First-principles data

According to LDA + Kubo-Greenwood on PBEsol geometries, site-exchange disorder in Mo3Si in Pm-3n, #223 (long-range order parameter S = 0.89, with 1 fully ordered and 0 fully disordered, static lattice, directionally averaged) (remark: not checked against measurements) has a residual resistivity ρ0 of 68.5 uOhm cm.
At the rev-vdW-DF2 level, solid Zr2(C8H13O3)2(OiPr)6 (C8H13O3 has SMILES CC([O-])=CC(=O)OC(C)(C)C) (molecular crystal, space group P-1, Z = 2 in the primitive cell) shows a density of 1.302 g cm⁻³ and a wavenumber of the lowest-lying optical phonon at the Brillouin zone center of 10 cm⁻¹.
According to CCSD(T)//ωB97X-D3(BJ), the gas-phase dissociative ionization e⁻ + MoO2H2 → MoO2H⁺ (rearranged) + H + 2 e⁻ (remark: not checked against measurements; some of this molecule's thresholds have a large triples correction) has an Eth (thermochemical, 0 K) of 11.21 eV.
At the r2SCAN level, an O atom (bonded to 2 Ga and 1 Zn; 2.99 Å from the defect) at interstitial H (charge -1; as a hydroxyl; nearest metals Ga at 2.5 Å, Ga at 2.5 Å, Zn at 2.5 Å, Zn at 2.6 Å and Zn at 2.8 Å) in a-GaZnO (Ga:Zn = 1:1) (remark: not checked against measurements; a learned potential made the glass; metals trap two of the electrons, and in HSE06 such forms are almost never as stable as charge +1; without the cell's charged background, about 0.2 eV higher per unit of positive charge; with the core hole its sign may differ) shows an O 1s binding energy shift in the initial-state approximation, relative to the O mean in the pristine film of 0.16 eV and an O 1s binding energy shift without final-state effects, relative to the same atom in the absence of the defect of -0.23 eV.